First-principles data

Zn₂BaSi₂O₇ in Cmcm, No. 63, at 300 K by r2SCAN -> median mean free path (MFP) of heat-conducting phonons 26 nm, median speed of heat-carrying phonons 2.3 km/s, median lifetime of the phonons responsible for heat conduction 9.3 ps
BaCaMgSbP in Cmc21, at 300 K by r²SCAN+rVV10 -> median mean free path (MFP) of heat-conducting phonons 34 nm, median speed of heat-carrying phonons 2.1 km/s, median lifetime of the phonons responsible for heat conduction 15 ps
GaGeSe in R3̄m, No. 166, at 300 K by r²SCAN+rVV10 -> median mean free path (MFP) of heat-conducting phonons 94 nm, median speed of heat-carrying phonons 2.0 km/s, median lifetime of the phonons responsible for heat conduction 44 ps
BeCdO₂ in I4̄2d, No. 122, at 600 K by r2SCAN -> median mean free path (MFP) of heat-conducting phonons 21 nm, median speed of heat-carrying phonons 2.8 km/s, median lifetime of the phonons responsible for heat conduction 6.7 ps
CuMg2V2O8 in P21/c, at 300 K by r2SCAN -> median mean free path (MFP) of heat-conducting phonons 57 nm, median speed of heat-carrying phonons 3.7 km/s, median lifetime of the phonons responsible for heat conduction 12 ps
InMnYSe₃ in P2₁/m, No. 11, at 300 K by r²SCAN+rVV10 -> median mean free path (MFP) of heat-conducting phonons 4.3 nm, median speed of heat-carrying phonons 1.4 km/s, median lifetime of the phonons responsible for heat conduction 4.6 ps
MnNiMg₁₄O₁₆ in Pmmm, No. 47, at 300 K by r²SCAN+U -> median mean free path (MFP) of heat-conducting phonons 210 nm, median speed of heat-carrying phonons 5.9 km/s, median lifetime of the phonons responsible for heat conduction 37 ps
YGd₃O₆ in R3̄, No. 148, at 300 K by r2SCAN -> median mean free path (MFP) of heat-conducting phonons 110 nm, median speed of heat-carrying phonons 2.7 km/s, median lifetime of the phonons responsible for heat conduction 37 ps
Ba2Sc2O5 in Pnma, at 300 K by r2SCAN -> median mean free path (MFP) of heat-conducting phonons 44 nm, median speed of heat-carrying phonons 2.8 km/s, median lifetime of the phonons responsible for heat conduction 12 ps
ordered Mg₀.₅Zn₀.₅S in Pmn2₁, No. 31, at 300 K by r2SCAN -> median mean free path (MFP) of heat-conducting phonons 130 nm, median speed of heat-carrying phonons 2.7 km/s, median lifetime of the phonons responsible for heat conduction 44 ps
tetragonal spinel TiMn₂O₄, at 600 K by r²SCAN+U -> median mean free path (MFP) of heat-conducting phonons 41 nm, median speed of heat-carrying phonons 3.6 km/s, median lifetime of the phonons responsible for heat conduction 10 ps
CuDyBaTe₃ in Cmcm, No. 63, at 300 K by r²SCAN+rVV10 -> median mean free path (MFP) of heat-conducting phonons 19 nm, median speed of heat-carrying phonons 1.6 km/s, median lifetime of the phonons responsible for heat conduction 12 ps